Computed values

Calculations on MoF6 adsorbed on amorphous WO3 with 4.1 OH per nm² (a model of tungsten's native oxide) (1.46 nm² cell) with r²SCAN+rVV10 (remark: one patch of a glass that a learned potential made) yield an adsorption-induced change in cell dipole moment, positive with the positive end outward of 0.09 e Å, a ZPE correction to E_ads of 0.02 eV and a harmonic-limit adsorption entropy at 250 °C, 1 bar of -139 J/(mol K).

With RPBE-D3//r²SCAN+rVV10, we obtain for F2 adsorbed on the amorphous Al2O3 surface carrying 7.2 OH per square nanometre (coverage 0.90 per nm², reacted: split into 2 × F (on Al), 1 F-F bond opened) (remark: not checked against measurements; one small patch, and a learned potential made the glass; the surface is metastable, as it has a lower form; other products may be lower) an adsorption energy with surface reaction, referenced to the gas-phase molecule (exothermic negative) of -3.78 eV.

With LDA on r²SCAN geometries, we obtain for slip by 1/6[11-2] on the (111) plane in indium arsenide (F-43m, No. 216) (glide set, ε∥ = +2% (biaxial, in the slip plane, tension positive)) (remark: not checked against measurements) a γus (normal relaxation only) of 1016 mJ/m² and a generalized stacking fault energy (GSFE) at the end of the slip path, relaxed only normal to the fault plane of 45.8 mJ/m².

With ωB97M-V/SMD//B3LYP-D4 with 12 explicit outer waters, we obtain for [VO2(OH)2]⁻ in aqueous solution (singlet tetrahedral complex) an avg. total IAO charge on outer H₂O of -0.20 e.